DFT results

When Si on Hf's site next to Ta on Hf's site in monoclinic HfO2 (P21/c) (charge -1) is calculated with r2SCAN, the average Bader charge of 2 O atoms 3.2 Å from the defect center is -1.30 e, the QTAIM charge of a single O atom 3.4 Å away from the defect centre is -1.28 e, the QTAIM charge of a single O atom 3.5 Å away from the defect centre is -1.27 e, the QTAIM charge of a single O atom 3.7 Å away from the defect centre is -1.44 e, the QTAIM charge of a single O atom 4.0 Å away from the defect centre is -1.28 e and the QTAIM charge of a single Hf atom 4.1 Å away from the defect centre is 2.65 e.